{"formula": "Pb2SSe", "sg": "P4/nmm", "xc": "PET-OMat-S (machine-learned potential)", "E_f [eV per atom]": -0.55}
{"formula": "hexagonal Mg₆RhBi₂", "sg": "P6̄2m", "xc": "DFT-r2SCAN", "E_f [eV per atom]": -0.30}